First-principles data

When the 180° domain wall on (10-10) in wurtzite ZnO (the zigzag inversion boundary IDB*, at +2% biaxial strain across the polar axis) is calculated with r2SCAN+rVV10, the mean bond length of Zn (inside a domain) is 1.981 Å, the mean bond length of Zn (at the wall) is 1.982 Å and the mean bond length of Zn (at the moving wall's transition state) is 2.000 Å.

We ran DFT-r2SCAN on barium titanium oxide [#99] (tetragonal perovskite structure, in tension along [100], other stresses relaxed) (remark: in r2SCAN the structure is unstable, or nearly so, even before it's strained) and found that its distance between the Ti-O neighbours that the load stretches most (at 27.5% tensile strain) is 2.533 Å, its distance between the Ti-O neighbours that the load stretches most (at 30% tensile strain) is 2.582 Å and its distance between the Ti-O neighbours that the load stretches most (at 32.5% tensile strain) is 2.632 Å.

We ran r2SCAN on HSE06 geometries on Cuᵢ-B_Si in α-quartz silicon(IV) oxide (charge +1, spin 1/2, about C1 symmetry, nucleus: Si with 4 O at 1.58 to 1.65 Å, 2.78 Å from the atom with the most spin) (remark: the isotropic part lacks core polarization) and found that its isotropic ²⁹Si hyperfine coupling a is 5.04 MHz and its axial ²⁹Si hyperfine coupling b (A∥ = a + 2b) is 0.61 MHz.

We ran DFT-r2SCAN on an O atom (bonded to 1 In, 1 Ga and 1 Zn at 1.81 to 2.09 Å) in reduced-density amorphous InGaZnO₄ (ρ = 5.24 g cm⁻³) (pristine, quenched model 5) (remark: such values missed their lab check; a learned potential made the glass) and found that its quadrupole coupling C_Q of ¹⁷O is 4.21 MHz and its field-gradient asymmetry η is 0.77.

When an isolated pair of neutral C and Ir atoms (lowest electronic state found, head-on collision, by centre-of-mass energy) is calculated with scalar-relativistic LDA (remark: not checked against measurements; lacks spin-orbit coupling, which matters here), the distance of closest approach (at 1 eV) is 1.227 Å, the distance of closest approach (at 3 eV) is 1.201 Å, the distance of closest approach (at 10 eV) is 1.131 Å, the distance of closest approach (at 30 eV) is 1.011 Å and the distance of closest approach (at 100 eV) is 0.830 Å.

We ran HSEsol on a Ni_Y center in cubic yttrium(III) oxide (global-minimum configuration found for each charge state) (remark: the supercell may bias an open shell's anisotropy; not checked against measurements) and found that its lowest principal value of the elastic dipole (positive if it expands the crystal) (charge 0) is -18.7 eV, its middle principal value of the elastic dipole (positive if it expands the crystal) (charge 0) is -12.1 eV and its highest principal value of the elastic dipole (positive if it expands the crystal) (charge 0) is -9.7 eV.

We ran RPBE on NH₃ adsorbed on the bare (110) facet of W (molecularly adsorbed at 0.88 per nm²) and found that its shortest bond from adsorbate N to surface W is 2.33 Å.

We ran a collision-limit estimate on r2SCAN-D4//PBE0-D3(BJ) on the gas-phase reaction TiMe4 → TiMe3 + Me (remark: not checked against measurements) and found that its log10 of an upper bound on the high-pressure rate constant in s⁻¹ (200 °C) is -10.3, its log10 of an upper bound on the high-pressure rate constant in s⁻¹ (300 °C) is -5.3 and its log10 of an upper bound on the high-pressure rate constant in s⁻¹ (400 °C) is -1.7.

When a La_Si center in tungsten silicide [#139] is calculated with DFT-r2SCAN (remark: not checked against measurements; may not be converged with the cell's size), the solution energy (against bulk La and bulk Si) is 5.87 eV.

When a surface Al atom (bonded to 6 O; 3.1 Å below the surface's top heavy atom; one of 10 alike) of hydroxylated α-Al2O3(1-102), with 4.1 terminal OH and 4.1 bridging OH per nm² is calculated with PBEsol ΔSCF on r2SCAN+rVV10 geometries, the core-level Al 2p3/2 binding-energy shift (relative to the substrate's own line) is 0.04 eV.

When Nb2C [P-3m1] (r2SCAN structure) is calculated with PBEsol + Boltzmann transport with a constant relaxation time (remark: the same calculation in r2SCAN missed its lab check on Hall coefficients for a constant mean free path; the lattice has imaginary phonons at 295 K in one or more functionals), the ordinary weak-field Hall coefficient at 295 K (negative if electron-like) (field along a) is -25.5 ×10⁻¹⁰ m³/C, the ordinary weak-field Hall coefficient at 295 K (negative if electron-like) (field along c) is -17.2 ×10⁻¹⁰ m³/C and the ordinary weak-field Hall coefficient at 295 K (negative if electron-like) (averaged over directions) is -22.7 ×10⁻¹⁰ m³/C.

We ran r2SCAN-D4//ωB97X-D3(BJ) on the appearance of Cl⁺ from gaseous PCl₂ under electron impact (co-products: PCl + 2 e⁻) (remark: not checked against measurements) and found that its thermochemical threshold energy at 0 K is 16.41 eV.

When O⁻ production by DEA to gas-phase SnOCl with SnCl as the neutral fragment is calculated with PBE0-D3(BJ)//ωB97X-D3(BJ) (remark: not checked against measurements), the thermochemical threshold energy at 0 K is 1.98 eV.

When the reaction Si(nPr)(OMe)3 → Si(nPr)(OMe)2* + OMe* (Si(nPr)(OMe)3 = trimethoxy(propyl)silane) on clean TiSi₂(001) with the C54 structure (in-plane cell area 1.57 nm², pressure of the gas 10 Pa) is calculated with transition-state theory on r2SCAN+rVV10 (remark: this method missed its lab check on sticking probabilities; a lower, reacted state exists; other bonds change too; the slab has a lower form), the log10 of the reverse rate constant in s⁻¹ (250 °C) is 9.8.

We ran ωB97X-D3(BJ) on gaseous IrCp(C4H6) (name: (butadiene)(cyclopentadienyl)iridium) and found that its Hirshfeld charge on the Ir atom is 0.15 e, its Hirshfeld charge on the cyclopentadienyl ligand is 0.00 e and its Hirshfeld charge on the butadiene ligand is -0.15 e.

We ran transition-state theory on r2SCAN+rVV10 on the reaction [C6H4N3]* + Ru(tmm)(CO)3 → [C6H4N3]Ru(tmm)(CO)2* + CO (Ru(tmm)(CO)3 = tricarbonyl(trimethylenemethane)ruthenium) at a full inhibitor layer of benzotriazole (bound by benzotriazole → C6H4N3* + ½ H2; 4.7 per nm²), less one molecule per cell, on bare Cu(111) (1.48 nm² cell, gas at 10 Pa) (remark: not checked against measurements; with estimated vibrations) and found that its log10 of the net rate per site in s⁻¹, ignoring competing reactions (150 °C) is -17.3, its log10 of the net rate per site in s⁻¹, ignoring competing reactions (250 °C) is -14.2 and its log10 of the net rate per site in s⁻¹, ignoring competing reactions (350 °C) is -12.0.

When an unsupported (110) nanosheet comprising 8 cationic layers of orthorhombic Pca21-Hf₀.₅Zr₀.₅O₂ (1 NH₃ adsorbed for every 37 Å² of each face, alternately stacked Hf and Zr planes, polar direction parallel to c) is calculated with r2SCAN+rVV10 (remark: not checked against measurements; sensitive to the arrangement of H), the magnitude of the difference between its faces' vacuum levels is 0.00 eV and the change in ionisation energy from the bare film (from the bulk band edge, mean of both faces) is 0.04 eV.

When the reaction MoO2Cl2 → MoO2Cl2* (between the inhibitors) at a full inhibitor layer of pivalic acid (bound by tBuCOOH → C5H9O2* + ½ H2; 3.9 per nm²), less one molecule per cell, on clean TiN(100) (1.78 nm² periodic slab model) is calculated with rev-vdW-DF2//r2SCAN+rVV10 (remark: not checked against measurements; the adsorbed precursor is ionized, so this holds only at about one per cell; the top may be a constrained point on the way into the layer), the activation barrier (from the adsorbed state) is 0.57 eV.

We ran PBE0-D3(BJ) on the gas-phase reaction Zr(NMe2)3(NEt2) → ZrH(NMe2)3 + EtN=CHMe (remark: not checked against measurements) and found that its reaction enthalpy at 298 K is 179.2 kJ/mol and its reaction entropy at 298 K and 1 bar is 183 J/(mol K).

We ran transition-state theory on r2SCAN+rVV10 on the reaction Ru(tmm)(CO)3 → Ru(tmm)(CO)2* + CO (Ru(tmm)(CO)3 = tricarbonyl(trimethylenemethane)ruthenium) at a full inhibitor layer of dichlorodimethylsilane (bound by SiMe2Cl2 + H* → SiC2H6Cl* + HCl; 2.6 per nm²), less one molecule per cell, on non-crystalline Si₃N₄ with 4.3 surface NH₂ and 4.3 surface NH per square nanometer (in-plane cell area 1.16 nm², pressure of the gas 10 Pa) (remark: not checked against measurements; an unconfirmed saddle; its edge-sharing tetrahedra may be unusually reactive; one patch of a glass that a learned potential made; the slab has a lower form; with estimated vibrations) and found that its log10 of the net rate per site in s⁻¹, ignoring competing reactions (150 °C) is -16.1, its log10 of the net rate per site in s⁻¹, ignoring competing reactions (250 °C) is -13.1 and its log10 of the net rate per site in s⁻¹, ignoring competing reactions (350 °C) is -11.0.

We ran r2SCAN ΔSCF on r2SCAN+rVV10 geometries on a Si atom (bonded to H, and to 3 Mo of the surface) of intact adsorbed Si2H6 on Mo(110) (clean surface) (adsorption density 0.89 nm⁻²) (remark: not checked against measurements; partly dissociated, with a bond stretched by over 18%; at best metastable, as a reacted form is lower) and found that its core-level Si 2p3/2 binding-energy shift (relative to Si bonded to 3 H and Si in gaseous Si2H6, after adding the adsorbate-free surface's work function) is -2.06 eV, its initial-state part of the Si 2p3/2 shift (relative to Si bonded to 3 H and Si in gaseous Si2H6, after adding the adsorbate-free surface's work function) is 1.14 eV and its final-state (screening) part of the Si 2p3/2 shift (relative to Si bonded to 3 H and Si in gaseous Si2H6, after adding the adsorbate-free surface's work function) is -3.20 eV.

When O on N's site next to a vacancy of N in BN [F-43m] (charge 0, atom: B with 2 N at 1.69 Å and 1 B at 1.71 Å, 2.4 Å from the defect) is calculated with HSE06 ΔSCF on r2SCAN geometries (remark: such values missed their lab check, which had only other elements), the core-level B 1s binding-energy shift (relative to the perfect crystal) is -1.96 eV.

We ran DFT-r2SCAN on a vacant N site with F introduced at the defect near the boundary between Si₃N₄ and (001)-oriented Si (depth in Si = 0.1 Å, relative to interface 1) (remark: one site in one model; not checked against measurements) and found that its passivation reaction energy (negative if exothermic) exchanging atoms with F2 molecules (Fermi level at mid-gap of Si) is -5.06 eV and its passivation reaction energy (negative if exothermic) from HF, releasing 1/2 H2 (Fermi level at mid-gap of Si) is -2.24 eV.

We ran harmonic transition-state theory on rev-vdW-DF2 on *PFO → *PO + *F over Ir(111) (remark: this method missed its lab check on barriers) and found that its log10 of the forward rate constant in s⁻¹ (200 °C) is 3.1, its log10 of the forward rate constant in s⁻¹ (300 °C) is 4.9, its log10 of the forward rate constant in s⁻¹ (400 °C) is 6.2 and its log10 of the backward rate constant in s⁻¹ (300 °C, per site at unit coverages) is 9.4.

When the appearance of Br⁺ from gaseous AsHBr₂ under electron impact (co-products: AsHBr + 2 e⁻) is calculated with PBE0-D3(BJ)//ωB97X-D3(BJ) (remark: not checked against measurements), the thermochemical threshold energy at 0 K is 14.37 eV.

When a Zn atom (bonded to 4 O at 1.89 to 2.00 Å) in amorphous InGaZnO_x (In/Ga/Zn molar ratio 5/1/3) (pristine, quenched model 1) is calculated with LAK on r2SCAN geometries (remark: such values missed their lab check; a learned potential made the glass), the quadrupole coupling C_Q of ⁶⁷Zn is 21.6 MHz.

When a Zn atom (bonded to 4 O; 2.87 Å from the defect) at interstitial H (charge +1; as a hydroxyl; nearest metals Zn at 2.3 Å, Zn at 2.5 Å, In at 2.6 Å, Zn at 2.9 Å and In at 2.9 Å) in amorphous ternary oxide containing indium and zinc in a mole ratio of 1 to 1 is calculated with DFT-r2SCAN (remark: such values missed their lab check; a learned potential made the glass), the quadrupole coupling C_Q of ⁶⁷Zn is -14.8 MHz and the field-gradient asymmetry η is 0.85.

We ran r2SCAN on r2SCAN+rVV10 geometries on a C atom (in CO; bonded to O, and to Ru of the surface) of reacted W(CO)6 (split into C4O4W (on Al and Ru) and 2 × CO (on Ru)) on clean RuAl(110) (adsorption density 1.00 nm⁻²) (remark: other products may be lower) and found that its Bader charge of C (ground state) is 0.89 e, its Bader charge of C (with the core hole, counting its charge) is 0.24 e and its adsorbate's gain of Bader electrons with the core hole (which overstates the charge transfer) is 1.10.

When an isolated pair of neutral Sb and Bi atoms (lowest electronic state found, spin-unrestricted) is calculated with scalar-relativistic r2SCAN, the net number of unpaired spins (1.6 Å apart) is 0.00, the net number of unpaired spins (1.8 Å apart) is 0.00, the net number of unpaired spins (2 Å apart) is 0.00, the net number of unpaired spins (2.2 Å apart) is 0.00 and the net number of unpaired spins (2.4 Å apart) is 0.00.

We ran ωB97M-V//ωB97X-D3(BJ) on the gas-phase dissociation AlCl2(SH)⁺ → AlCl(SH) + Cl⁺ (remark: not checked against measurements) and found that its dissociation energy at 0 K is 7.94 eV.

We ran DFT-r2SCAN on Fᵢ-V_Ge in diamond-cubic germanium [#227] (at the measured lattice, charge +1, atom: F with 1 Ge at 1.84 Å, part of the defect) and found that its Bader charge of F (ground state) is -0.76 e.

When polar α-In₂Se₃-type monolayer In₂S₃ covered with a monolayer of HfSe₂ ((1×1)/(1×1) heterostructure, polar layer lattice-matched by strain, upon switching its polarization from away from to toward HfSe₂) is calculated with rev-vdW-DF2 (remark: not checked against measurements; rough, as the gap is nearly or fully closed), the change in energy is 0.84 meV/Å², the change in the valence band offset (HfSe2's edge minus the polar layer's) is -1.415 eV, the change in the conduction band offset (HfSe2's edge minus the polar layer's) is -1.299 eV and the change in the mean electrostatic potential at HfSe2's atoms relative to the polar layer's is 1.372 V.